Task: estimate the PET-OMAD-S (machine-learned potential) result for delafossite CuInO₂ [R3̄m] (at 6 GPa).
Answer: elastic stiffness constant C44 8.66 GPa and ν (Hill average) 0.415

Task: estimate the GGA-PBEsol result for gamma′-Co₃Ta.
Answer: elastic stiffness constant C44 189.2 GPa, ν (Hill average) 0.269, longitudinal sound speed in the polycrystalline material 6.061 km s⁻¹, polycrystalline transverse sound velocity 3.409 km s⁻¹ and θ_D from the mean sound velocity 499.6 K

Q: What does PET-OMAD-S (machine-learned potential) give for BInN₂ [P4̄m2]?
A: The elastic stiffness constant C44 is 129.8 GPa, the ν (Hill average) is 0.266, the longitudinal sound speed in the polycrystalline material is 7.604 km s⁻¹, the polycrystalline transverse sound velocity is 4.297 km s⁻¹ and the θ_D from the mean sound velocity is 662.0 K.

Task: estimate the PET-OMat-S (machine-learned potential) result for Al₃IrNiPt [P4mm].
Answer: elastic stiffness constant C44 99.04 GPa, ν (Hill average) 0.337, longitudinal sound speed in the polycrystalline material 5.071 km s⁻¹, polycrystalline transverse sound velocity 2.517 km s⁻¹ and θ_D from the mean sound velocity 353.1 K